formula, case, functional, remark, result
CO adsorbed on Ru/Si-terminated CsCl-type RuSi(110), -, rev-vdW-DF2, this method missed its lab check, ΔE_ads (negative for stable adsorption) -1.77 eV; E_f [CH4(g)/H2O(g)/H2(g) reference] 0.98 eV
quartz-type germanium(IV) oxide, "H interstitial defect, charge +1, atom: Ge with 4 O at 1.72 to 1.90 Å, 2.4 Å from the defect", r²SCAN, -, ground-state q_Bader(Ge) 2.50 e; Bader charge difference Δq of Ge (defective minus pristine crystal) -0.02 e
Al/Co-terminated CoAl(110) with adsorbed COOH, -, rev-vdW-DF2, -, "d_min(O–Al), adsorbate O to surface Al 1.93 Å; d_min(O–Co), adsorbate O to surface Co 2.17 Å; d_min(C–Co), adsorbate C to surface Co 1.84 Å; d_min(C–Al), adsorbate C to surface Al 2.49 Å; longest oxygen-carbon bond length in the adsorbate 1.34 Å; internal O-H bond length of the adsorbate 0.98 Å"
SiI3OC(CH3)(CHC(CH3)(O)) adsorbed on Si-terminated MnP-type RhSi(011) (axes b < a < c), -, detailed balance with unit sticking on optB88-vdW//rev-vdW-DF2, "the same calculation in rev-vdW-DF2 missed its lab check on binding energies; a lower, chelated state may have been missed", common logarithm of the desorption rate coefficient k_des in s⁻¹ at 200 °C -7.9; common logarithm of the desorption rate coefficient k_des in s⁻¹ at 300 °C -3.1; common logarithm of the desorption rate coefficient k_des in s⁻¹ at 400 °C 0.3